DFT results

boron carbide in Cm, Alᵢ center | DFT-HSE06 | distance between Al and its nearest neighbor C in the +3 charge state 1.87 angstrom | distance between Al and its nearest neighbor B in the +1 charge state 1.93 angstrom | distance between Al and its nearest neighbor C in the -1 charge state 1.93 angstrom | distance between Al and its nearest neighbor C in the -2 charge state 1.95 angstrom
3C-SiC in F-43m, Al on C's site | DFT-HSE06 | distance between Al and its nearest neighbor C in the +5 charge state 1.97 angstrom | magnitude of the Al displacement from its lattice site for defect charge +5 1.60 angstrom | distance between Al and its nearest neighbor C in the +4 charge state 2.01 angstrom | magnitude of the Al displacement from its lattice site for defect charge +4 1.52 angstrom | distance between Al and its nearest neighbor C in the +3 charge state 2.06 angstrom | magnitude of the Al displacement from its lattice site for defect charge +3 1.42 angstrom
C in Fd-3m, Al on C's site | DFT-HSE06 | distance between Al and its nearest neighbor C in the +1 charge state 1.78 angstrom | magnitude of the Al displacement from its lattice site for defect charge +1 0.01 angstrom | distance between Al and its nearest neighbor C in the 0 charge state 1.76 angstrom | magnitude of the Al displacement from its lattice site for defect charge 0 0.02 angstrom | distance between Al and its nearest neighbor C in the -1 charge state 1.77 angstrom | magnitude of the Al displacement from its lattice site for defect charge -1 0.00 angstrom